Calculated properties

1. LiSr$_3$IrO$_6$ (lithium strontium iridium oxide) in No. 167, Ni$_\text{Ir}$, on 1 of 4 sublattice sites: DFT (PBEsol) (remark: doubtful) electronic density of states near the Fermi level (within about 0.4 eV) 0.311 states/eV per atom, spin polarization near the Fermi level -24.89 %, total spin magnetic moment of the cell 2.78 μB, maximum local spin moment 0.967 μB
2. intermetallic CoAu$_3$Cu$_2$Sn$_6$(100) surface in No. 12, thickness t = 19.4 Å: r2SCAN meta-GGA surface energy 0.9 J/m^2
3. ScSbSe2Te, sheet: HSE06 hybrid DFT (remark: doubtful) valence band maximum below the vacuum level 5.1 eV
4. GaIn$_7$As$_5$Sb$_3$ in No. 160, As$_\text{i}$[0], supercell size: 48 atoms, reference: pure elements: r2SCAN+D4 (remark: doubtful: it includes the strain energy of another functional's geometry) defect formation enthalpy ΔH$_f$ 2.4 eV
5. MgFeRhPt in F-43m: DFT (PBEsol) lattice parameter along the a axis 6.073 Å
6. Ba$_5$V$_5$O$_{14}$ (barium vanadium oxide) in No. 164, Br$_\text{O}$ (2-fold site), on 1 of 14 sublattice sites: r2SCAN meta-GGA substitutional energy 3.0 eV
7. URuB$_4$ (uranium ruthenium boride) in No. 65, (010) surface plane, thickness t = 14.0 Å: HSE06 hybrid DFT electron work function 3.3 eV
8. Sc3SiTe2 in C2/m, (010) surface, 12.0 Å film: HSE12 (remark: doubtful: it includes the strain energy of another functional's geometry) surface energy 1.5 J/m^2
9. Rh2Zn4GeSi in P-6m2: r2SCAN meta-GGA electronic density of states near the Fermi level (within about 0.2 eV) 0.179 states/eV per atom
10. ZrHfSe$_3$Te in No. 12, 2D sheet, thickness of 2 layers: HSE06+D3 E$_{vac}$ − E$_{CBM}$ 5.0 eV
11. K$_3$CsTe$_2$Cl$_8$I$_4$ in No. 115: HSE06 hybrid DFT median optical excitation energy 5.606 eV
12. VW2TaS8 in P3m1, neutral W vacancy (site 2 of 2), 36-atom cell: rVV10 (remark: doubtful) total spin magnetic moment of the cell 3.193 μB
13. ZrTiI4 in Cm: MACE-MPA-0+D3(BJ) (machine-learned potential) lowest optical-branch frequency at the BZ center (negative for an imaginary mode) 58.51 cm⁻¹
14. NiCaSiGe$_2$(100) surface in No. 107, thickness t = 4.2 Å: TM (remark: doubtful: it includes the strain energy of another functional's geometry) surface energy 1.1 J/m^2
15. BaTeS$_3$(001) surface in No. 62, thickness t = 11.0 Å: HISS valence band maximum below the vacuum level 5.7 eV
16. silver aluminum sulfide(010) surface in No. 33, thickness t = 3.9 Å: DFT-LDA valence band maximum below the vacuum level 6.5 eV